Calculations on ordered Mg0.5Zn0.5TiO3 (No. 146) with DFT (r2SCAN) yield a net spin moment of 0.00 μB per atom.
Calculations on RhSnTe (No. 14) with r2SCAN+rVV10 yield a net spin moment of 0.00 μB per atom.
With r2SCAN+rVV10, we obtain for Al2Se6Zn3 (No. 5) a net spin moment of 0.00 μB per atom.
Calculations on Mg2MnPd6 (P42/mnm) with DFT (r2SCAN) (remark: the magnetic order is undecided) yield a net spin moment of 0.50 μB per atom.
With r2SCAN+rVV10, we obtain for SSe2Zr2 (No. 70) a net spin moment of 0.00 μB per atom.
Calculations on CaBi3O7 (Pnma) with DFT (r2SCAN) yield a net spin moment of 0.00 μB per atom.
Calculations on Al8Fe4Nb (No. 139) with DFT (r2SCAN) yield a net spin moment of 0.52 μB per atom.
With DFT (r2SCAN), we obtain for β-O7P2Zn2 a net spin moment of 0.00 μB per atom.
Calculations on perovskite O3ScTb with hybrid DFT (HSE06) (remark: 4f moments left out) yield a net spin moment of 0.00 μB per atom.
With DFT (r2SCAN), we obtain for CeCoGe2 (No. 63) a net spin moment of 0.00 μB per atom.
With r2SCAN+rVV10, we obtain for Au3Ca2Y (No. 65) a net spin moment of 0.00 μB per atom.
Calculations on B2FeMgRh3Ru2Ti (No. 10) with DFT (r2SCAN) yield a net spin moment of 0.00 μB per atom.
Calculations on WMo2NiB3 (Cmcm) with DFT (r2SCAN) yield a net spin moment of 0.00 μB per atom.
Calculations on B5H2K3O10 (No. 5) with r2SCANh yield a net spin moment of 0.00 μB per atom.
Calculations on HgPt2S3 (No. 164) with DFT (r2SCAN) yield a net spin moment of 0.00 μB per atom.
With DFT (r2SCAN), we obtain for C2MgO4 (No. 14) a net spin moment of 0.00 μB per atom.
With r2SCAN+rVV10, we obtain for O4S3Y4 (No. 38) a net spin moment of 0.00 μB per atom.
Calculations on O4Sn2Ti (No. 135) with r2SCANh yield a net spin moment of 0.00 μB per atom.
With r2SCAN+rVV10, we obtain for AsGaSi (No. 44) a net spin moment of 0.00 μB per atom.
Calculations on Sc5Si6 (No. 65) with DFT (r2SCAN) yield a net spin moment of 0.00 μB per atom.
Calculations on Fe11O16Ti (No. 58) with r2SCAN+U yield a net spin moment of 0.36 μB per atom.
With r2SCAN+U, we obtain for MgMo2O7 (Pa-3) a net spin moment of 0.00 μB per atom.
Calculations on AgCu2SbTe4 (No. 82) with HSEsol yield a net spin moment of 0.00 μB per atom.
Calculations on C2V5 (No. 12) with DFT (r2SCAN) yield a net spin moment of 0.00 μB per atom.